DFT results

Crystal; Case; Functional; Remark; Arrhenius Ea of the reaction from the adsorbed state at 250 °C [eV]; log10 of the rate constant from the adsorbed state in s⁻¹ at 250 °C; log10 of the back-reaction rate constant in s⁻¹ at 250 °C; −kB d ln k_des/d(1/T) of the gaseous product at 250 °C [eV]; log10(k_des/s⁻¹) of the gaseous product at 250 °C; log10 of the reaction probability per surface collision at 250 °C
a-SiO₂ slab with 4.1 surface OH per nm²; "reaction CH3O3S* + H2 → MeSO3H + H* at a full inhibitor layer of methanesulfonic acid (bound by MeSO3H + OH* → CH3SO3* + H2O; 3.4 per nm²), at a gas pressure of 10 Pa, in a 1.45 nm² simulation cell"; transition-state theory on HSE06-D3(BJ)//r2SCAN+rVV10; "r2SCAN+rVV10 missed its lab check on layers' densities and losses; one patch of a glass that a learned potential made; the slab has a lower form"; 1.76; -7.1; 0.7; 0.72; 9.9; -19.6